Formula, Space group, Method, Magnetic moment [μB/atom]
KPo4Te3, Pm-3m, GGA-PBEsol, 0.00
Mg2BeP2, P63/mmc, HSE06, 0.00
BaSrGe, Pnma, LAK, 0.00
InGaSe3S2, Cc, r²SCAN+rVV10, 0.00
zinc-blende gallium mononitride, F-43m, r²SCAN, 0.00
Zn4SnS6, C222, HSEsol, 0.00
RbBaTiTaO6, Cmc2_1, r²SCAN, 0.00
barium carbodiimide, Pnma, r²SCAN+rVV10, 0.00
Ti5Pt3 intermetallic, P6_3/mcm, GGA-PBEsol, 0.00
L12 Mg3In, Pm-3m, r²SCAN, 0.00
hafnium monosulfide, P6_3/mmc, rev-vdW-DF2, 0.00
HgTiS2 (mercury titanium sulfide), P6_3/mmc, r²SCAN, 0.00
MgZnGe2As4, Pc, r²SCAN+rVV10, 0.00
CsSiAsTe, P-43m, r²SCAN, 0.00
Mg7Ti9N16, P2/m, r²SCAN, 0.00
HgCdSbP3, P41, r²SCAN, 0.00